HISS run on α-quartz SiO2 (P3221), B on Si's site, net spin 2 μB at charge +1 and 1 μB at charge 0, in a metastable form at charge 0 (remark: the same atoms are lower as another defect; from an extrapolated curve; such values missed their lab check) finished: Franck–Condon relaxation energy in charge state +1 after a vertical transition from charge state 0 = 1.64 eV, Huang–Rhys S of the final charge state +1 after a vertical transition at the geometry of charge state 0 = 33
r2SCAN+rVV10 run on pseudomorphic Ni on Re(0001), 3 monolayers finished: workfunction = 4.38 eV, min. distance, first deposited layer to substrate rhenium atoms = 2.57 Å, first-layer Bader charge per atom = -0.09 e, layer-resolved Hirshfeld spin moment per atom of the top layer, absolute value = 0.91 Bohr magnetons, top-layer d-band centroid relative to the Fermi energy = -1.56 eV
r²SCAN run on interstitial O in amorphous In-Ga-Zn-O with an In:Ga:Zn atomic ratio of 1:4:1, at a site where it rests at charge 0 as a peroxide ion, with O bonded to Ga at 1.95 Å, Ga at 2.09 Å, and O bonded to Ga at 1.92 Å, Ga at 1.96 Å (remark: a learned potential made the glass; not checked against measurements, and a related check on crystals missed; the RPA puts such levels lower in energy; one site in one model) finished: (0/2-) CTL below the CBM = 1.30 eV
r²SCAN run on an extra Al atom in amorphous silicon oxycarbide with 9% C and no H, charge +2, mean over cells' lowest sites (remark: the glass is a bond-switching model) finished: net atomic charge of Al from Bader analysis = 2.08 e, total magnetization = 1 Bohr magnetons
optB88-vdW//rev-vdW-DF2 run on HN(CH3)2(ads) → N(CH3)2(ads) + H(ads) on TiN(100) with mixed N/Ti termination (remark: the same calculation in rev-vdW-DF2 missed its lab check) finished: activation energy from the adsorbed reactant = 1.15 eV, saddle-point energy with respect to the gaseous reactant = 0.02 eV
HSE run on interstitial hydrogen near the Si2N2O/Si(001) heterointerface, 4.5 Å into the amorphous Si2N2O from interface 2, bonded to 1 N at charge +1, bonded to 2 Si at charge -1, Fermi level at the VBM of Si, against H2 molecules (remark: one site in one model; not checked against measurements) finished: ΔEf, charge state 0 = 2.63 eV, ΔEf, charge state -1 = 2.51 eV
HSE06 on r2SCAN geometries run on non-crystalline In-Ga oxide of metal composition In:Ga = 3:1, In atom (bonded to 5 O; to 6 O without the defect; 2.97 Å from the defect) at an O vacancy holding two H (charge +2; as one H on metal and a hydroxyl; the missing O was bonded to 3 In; nearest metals In at 1.8 Å, In at 2.2 Å, In at 2.3 Å, In at 3.7 Å and In at 3.7 Å) (remark: such values missed their lab check, which had only other elements; a learned potential made the glass) finished: ¹¹⁵In quadrupolar coupling constant C_Q = 247 MHz
PBEsol ΔSCF on r2SCAN+rVV10 geometries run on pristine (-111) facet of m-ZrO2, Si atom (in ClH2Si; bonded to 2 H and Cl, and to O of the surface) of reacted SiH2Cl2 (split into ClH2Si (on O and Zr) and Cl (on Zr)), coverage 0.75 per nm² (remark: its lab check passed, but had no case like this; other products may be lower) finished: silicon 2p3/2 ionisation energy referred to the adsorbate-free surface's vacuum level after calibration against a single measured line = 107.11 eV
LAK on r2SCAN geometries run on amorphous Ga-Zn oxide (Ga:Zn = 5:1), O atom (bonded to 3 Ga at 1.86 to 1.92 Å) (the highest in coupling of 3 such), defect-free, quenched sample 2 (remark: such values missed their lab check; a learned potential made the glass) finished: nuclear quadrupole coupling constant C_Q of ¹⁷O = 5.80 MHz
rev-vdW-DF2 run on Ru(0001): CHCCHC* → 2 CHC* (remark: this method missed its lab check) finished: activation energy from the adsorbed reactant = 1.23 eV
HSE06 (partly with r2SCAN force constants) + T-matrix and Boltzmann transport run on C (Fd-3m), In on C's site, charge +1, 2 unpaired electrons, no free-carrier scattering, 1e20 defects/cm³ (remark: the same calculation in r2SCAN missed its lab check on dopants that give free carriers; leaves out scattering by the defect's spin or reorientation; rough, as its spin state depends on the k-points) finished: mean phonon-defect scattering rate τ⁻¹ at a frequency of 4 THz = 19 ns⁻¹, mean phonon-defect scattering rate τ⁻¹ at a frequency of 6 THz = 640 ns⁻¹, mean phonon-defect scattering rate τ⁻¹ at a frequency of 8 THz = 98 ns⁻¹, mean phonon-defect scattering rate τ⁻¹ at a frequency of 12 THz = 190 ns⁻¹, mean phonon-defect scattering rate τ⁻¹ at a frequency of 16 THz = 190 ns⁻¹, mean phonon-defect scattering rate τ⁻¹ at a frequency of 24 THz = 150 ns⁻¹
DD-r2SCAN run on Si, Ge_Si-H_i associate, net spin 0 μB at charge +1 and 1 μB at charge 0 (remark: one charge is never the lowest (negative U); such barriers missed their lab check, and real ones can be far lower) finished: Marcus electron-capture barrier, q = +1 = 0.28 eV
HSE06 + Boltzmann transport with a constant relaxation time run on Os4Al13 (C2/m), r2SCAN structure, axes b < c < a (remark: the same calculation in r2SCAN missed its lab check on Hall coefficients for a constant mean free path; so anisotropic that a polycrystal's value can lie far from the mean) finished: directionally averaged low-field Hall coefficient R0 at T = 295 K = 9.22 ×10⁻¹⁰ m³/C
optB88-vdW//r2SCAN+rVV10 run on bare W(110) surface, reaction MoF6 → MoF5* + F* at a full inhibitor layer of pyridine (bound by pyridine → C5H4N* + ½ H2; 4.7 per nm²), less one molecule per cell,, 1.48 nm² cell (remark: not checked against measurements; from a constrained structure, not a true saddle; the inhibitors move aside, over an unknown barrier; the top may be a constrained point on the way into the layer) finished: transition-state energy referenced to the reactants at infinite separation = -2.01 eV, ETS(inhibited) − ETS(uninhibited), each at its best site = 0.70 eV
DFT-LDA run on polar orthorhombic (Pca21) ZrO2 with Gd on 6.25% of the cation sites and compensating vacancies on 1.56% of the O sites, clamped to the polar phase's (001) plane at +1% biaxial strain, in its own lowest orientation, one quasi-random Zr30Gd2O63 cell (remark: not checked against measurements) finished: min(apc, bpc, cpc) = 5.014 Å, intermediate pseudocubic lattice parameter = 5.093 Å, longest cell edge in the pseudocubic setting = 5.268 Å
optB88-vdW//rev-vdW-DF2 run on reaction 4/3 Al(C2H5)3(g) + NiCp(NO)(g) → NiAl(s) + 1/3 AlCp(g) + 2/3 CpH(g) + 4 C2H4(g) + 5/3 H2(g) + NO(g) (remark: this method missed its lab check, putting depositions too far uphill) finished: ΔEel for the reaction = 3.50 eV, reaction Gibbs energy at 200 °C with all gaseous species at partial pressures of 1 bar = -0.46 eV, reaction Gibbs energy at 300 °C with all gaseous species at partial pressures of 1 bar = -1.16 eV, reaction Gibbs energy at 400 °C with all gaseous species at partial pressures of 1 bar = -1.86 eV